- Zr–O scission reaction between H3PO4 and a water-solvated zirconium silicate cluster (Zr(OSiH3)2(OH)-OSiH3), 3 additional explicit water molecules, 1 M etchant, alternative to the lowest pathway found, incoming group binds to the metal first: ωB97M-V/SMD//B3LYP-D4 (remark: this method missed its lab check; rough, as a constrained structure stands in for a saddle; the metal has fewer neighbors than in many solids, so may react far more easily than its film; the metal may hold too few waters; ωB97M-V's barriers on metals are below measured ones; forms with a further bridge, which can be much lower, were left out) maximum Gibbs energy rise from the reactants or any minimum to a later transition state at 25 °C 52.1 kJ/mol
- w-aluminum nitride, substitutional Li impurity at the Al site adjacent to a substitutional B impurity at the Al site, charge -1, C1 symmetry, local vibrational mode: the only one found about its light atoms, mostly of atoms other than the defect's B and Li, in a phonon gap: RPBE at r2SCAN's lattice (remark: its lab check passed, but had no case like this; further local modes may be missing) mode frequency (harmonic) 596 cm⁻¹